Calculated properties

Within LAK on r2SCAN geometries, a Zn atom (bonded to 4 O; to 5 O without the defect; 2.50 Å from the defect) at an O vacancy holding one H (charge -1; as H on metal; the missing O was bonded to 2 In, 1 Ga and 1 Zn; nearest metals In at 1.6 Å, In at 2.0 Å, Zn at 2.2 Å, Ga at 3.3 Å and Ga at 3.4 Å) in InGaZnO4 with an amorphous structure (remark: such values missed their lab check; a learned potential made the glass; metals trap two of the electrons, and in HSE06 such forms are almost never as stable as charge +1) is found to have a ⁶⁷Zn quadrupole coupling C_Q (eQV_zz/h) of 36.3 MHz.
Within HSE06 on r2SCAN geometries, a Zn atom (bonded to 3 O; to 4 O without the defect; 3.50 Å from the defect) at an O vacancy holding one H (charge -1; as H on metal; the missing O was bonded to 2 In and 1 Zn; nearest metals Ga at 1.1 Å, Zn at 1.8 Å, Zn at 2.0 Å, In at 3.3 Å and Zn at 3.4 Å) in amorphous In-Ga-Zn-O (In:Ga:Zn = 3:1:1) (remark: such values missed their lab check; a learned potential made the glass; it may ionize in a larger cell; metals trap two of the electrons, and in HSE06 such forms are almost never as stable as charge +1) is found to have a ⁶⁷Zn quadrupole coupling C_Q (eQV_zz/h) of 50.3 MHz.
Within HSE06 on r2SCAN geometries, a Zn atom (bonded to 4 O; 3.63 Å from the defect) at an O vacancy (charge 0; the missing O was bonded to 1 In, 2 Ga and 1 Zn; nearest metals Ga at 1.7 Å, Ga at 1.7 Å, Zn at 1.8 Å, In at 2.7 Å and Ga at 3.2 Å) in amorphous In-Ga-Zn-O (In:Ga:Zn = 1:3:6) (remark: such values missed their lab check; a learned potential made the glass) is found to have a ⁶⁷Zn quadrupole coupling C_Q (eQV_zz/h) of 34.0 MHz.
Within LAK on r2SCAN geometries, a Zn atom (bonded to 5 O; 2.82 Å from the defect) at interstitial H (charge -1; as a hydroxyl; nearest metals Zn at 2.3 Å, In at 2.5 Å, In at 2.8 Å, Zn at 2.8 Å and Ga at 3.1 Å) in amorphous In-Ga-Zn oxide (In:Ga:Zn = 1:1:2) (remark: such values missed their lab check; a learned potential made the glass; it may ionize in a larger cell; metals trap two of the electrons, and in HSE06 such forms are almost never as stable as charge +1; includes a lasting rearrangement of the glass) is found to have a ⁶⁷Zn quadrupole coupling C_Q (eQV_zz/h) of 16.2 MHz.
Within HSE06 on r2SCAN geometries, a Zn atom (bonded to 4 O; 3.98 Å from the defect) at an O vacancy holding two H (charge 0; as two H on metals; the missing O was bonded to 2 Ga and 1 Zn; nearest metals Zn at 1.9 Å, Ga at 1.9 Å, Ga at 2.1 Å, Ga at 3.0 Å and Ga at 3.1 Å) in amorphous In-Ga-Zn-O (In:Ga:Zn = 1:1:4) (remark: such values missed their lab check; a learned potential made the glass; includes a lasting rearrangement of the glass; the sign means little, as η is near 1) is found to have a ⁶⁷Zn quadrupole coupling C_Q (eQV_zz/h) of -11.7 MHz.
Within r2SCAN meta-GGA, a Zn atom (bonded to 5 O at 1.94 to 2.15 Å) in amorphous In-Ga-Zn-O (In:Ga:Zn = 2:3:1) (pristine, quenched model 1) (remark: such values missed their lab check; a learned potential made the glass) is found to have a ⁶⁷Zn quadrupole coupling C_Q (eQV_zz/h) of -14.9 MHz and an electric-field-gradient (EFG) asymmetry η of 0.84.
Within HSE06 on r2SCAN geometries, a Zn atom (bonded to 5 O at 1.91 to 2.24 Å) in amorphous In-Ga-Zn-O (In:Ga:Zn = 5:1:3) (pristine, quenched model 2) (remark: such values missed their lab check; a learned potential made the glass) is found to have a ⁶⁷Zn quadrupole coupling C_Q (eQV_zz/h) of 20.6 MHz.
A Zn atom (bonded to 5 O at 1.96 to 2.34 Å) in amorphous In-Zn oxide (In:Zn = 1:3) (defect-free, quenched sample 4) was studied in r2SCAN with semicore states (remark: such values missed their lab check; a learned potential made the glass), where its ⁶⁷Zn quadrupole coupling C_Q (eQV_zz/h) equals -14.4 MHz.